Calculated properties

Crystal  Symmetry  Case  Functional  Remark  Result  lab value
hexagonal MnCoGe  P63/mmc  -  LDA  -  formation energy from the elements -0.2 eV per atom  -
Al3B3As4Sb2  P3m1  +1.5% biaxial strain in the (0001) plane  SevenNet-l3i5+D3(BJ) (machine-learned potential)  -  frequency of the lowest Γ-point optical mode (negative values denote imaginary frequencies) 34.03 cm⁻¹  -
Sn2Ag2LaBa  P-3m1  -  MACE-MPA-0 (machine-learned potential)  -  single-crystal elastic constant C44 21.28 GPa; isotropic Poisson ratio (VRH) 0.247; longitudinal sound speed in the polycrystalline material 3.154 km s⁻¹; transverse sound velocity vt of the polycrystalline aggregate 1.827 km s⁻¹; elastic-constant Debye temperature TD 195.1 K  -
Al2GaN3  Imm2  -  MACE-MPA-0 (machine-learned potential)  -  atomic volume 11 Å3/atom  -
Ga2Ti2La  I4/mmm  -  PBEsol+SOC  -  calculated bandgap energy 0.0 eV  -
InCaSiH  P3m1  -  PBEsol  -  single-crystal elastic constant C33 56.48 GPa; single-crystal elastic constant C44 31.16 GPa; isotropic Poisson ratio (VRH) 0.225; longitudinal sound speed in the polycrystalline material 4.849 km s⁻¹; transverse sound velocity vt of the polycrystalline aggregate 2.887 km s⁻¹; elastic-constant Debye temperature TD 355.9 K  -
Pb3ZnS2Se2  R3m  -  PBEsol  without LO-TO splitting  highest optical phonon frequency at Γ 233 cm⁻¹  -
BiSnCu  F-43m  at 3 GPa  SG4  without LO-TO splitting  highest optical phonon frequency at Γ 131 cm⁻¹  -
PtCo3Si8  Pm-3m  -  r2SCAN  -  density of electronic states g(E) within roughly 0.4 eV on either side of the Fermi level 0.288 states/eV per atom; Γ-point frequency of the computational cell's topmost phonon branch 459.8 cm⁻¹  -
Mn3Mg2O8  P63mc  -  PBEsol  -  formation energy from the elements -2.1 eV per atom  -
SnSiO4  P63  -  r2SCAN  -  formation energy from the elements -2.2 eV per atom  -
In3NAs2  Imm2  -  PBEsol  -  atomic volume 23 Å3/atom  -
MnVZr2  R-3m  -  SevenNet-l3i5 (machine-learned potential)  -  formation energy from the elements 0.1 eV per atom  -
Au2Ca2AsP  C2/m  -  LDA  doubtful: it includes the strain energy of another functional's geometry  alloy formation enthalpy from the P63mc parent compounds CaAuAs and CaAuP 1.239 meV atom⁻¹  -
beta-GaS  -  +1.5% uniaxial strain along [0001]  HSE06+D3(BJ)  -  calculated lowest direct bandgap 2.873 eV  unstrained GaS (hexagonal, P63/mmc): smallest direct gap 3.05 eV
Al2GeS  I-42d  -1.5% biaxial strain in the (110) plane, other dimensions held  SevenNet-l3i5 (machine-learned potential)  without LO-TO splitting  highest optical phonon frequency at Γ 331 cm⁻¹  -
RhPdY2  P4/mmm  -  rev-vdW-DF2  -  formation energy from the elements -0.9 eV per atom  -
SnPtSe  Pca21  -  PBEsol  without LO-TO splitting  highest optical phonon frequency at Γ 213 cm⁻¹  -
Nb2TaMo  Fm-3m  -  MS0  -  atomic volume 17 Å3/atom  -
LaCa2C2  R-3m  -  rVV10  -  frequency of the lowest Γ-point optical mode (negative values denote imaginary frequencies) 41.19 cm⁻¹  -
Zr3HfCN3  Pm-3m  -  LDA  -  isotropic Poisson ratio (VRH) 0.239; longitudinal sound speed in the polycrystalline material 7.603 km s⁻¹; transverse sound velocity vt of the polycrystalline aggregate 4.455 km s⁻¹; elastic-constant Debye temperature TD 647.4 K  -
Al2CuIr  Cmme  -  LDA  -  atomic volume 13 Å3/atom  -
MoTe3S8  R-3m  -  r2SCAN+rVV10  -  formation energy from the elements -0.2 eV per atom  -
SrCaMgS3  C2/c  -  PBEsol  -  atomic volume 22 Å3/atom  -